DFT results

We ran r2SCAN on CdIn$_{4}$P$_{4}$S (R3m) and found that its directionally averaged hole effective mass (harmonic mean) is 0.208 m₀. When LiClF$_{2}$ (R$\bar{3}$m) is calculated with TASK (remark: doubtful), the directionally averaged hole effective mass (harmonic mean) is 1.496 m₀. We ran r2SCAN on Mg$_{3}$Hf$_{2}$TiIr$_{3}$Ga$_{3}$ (Imm2) (remark: doubtful) and found that its directionally averaged hole effective mass (harmonic mean) is 0.587 m₀. When Na$_{2}$TlPO$_{4}$ (Imm2) is calculated with PBEsol, the directionally averaged hole effective mass (harmonic mean) is 1.059 m₀. We ran PBEsol on NaLaIn2I6 (R3) and found that its directionally averaged hole effective mass (harmonic mean) is 1.113 m₀, its polycrystalline shear modulus in the Voigt-Reuss-Hill approximation is 3.08 GPa, its VRH-averaged elastic modulus E is 8.60 GPa, its elastic constant C$_{11}$ is 19.71 GPa and its elastic constant C$_{12}$ is 15.10 GPa. We ran LDA on Li$_{2}$RhO$_{2}$F (P$\bar{3}$m1) (remark: doubtful) and found that its directionally averaged hole effective mass (harmonic mean) is 5.806 m₀. When NaLiPd$_{3}$O$_{4}$ (Imm2) is calculated with r2SCAN, the directionally averaged hole effective mass (harmonic mean) is 0.693 m₀ and the largest normal-mode wavenumber at the simulation cell's Brillouin-zone center is 595.0 cm^-1. When Cu$_{8}$SeO$_{3}$ (F$\bar{4}$3m) is calculated with r2SCAN, the directionally averaged hole effective mass (harmonic mean) is 0.497 m₀ and the largest normal-mode wavenumber at the simulation cell's Brillouin-zone center is 716.8 cm^-1.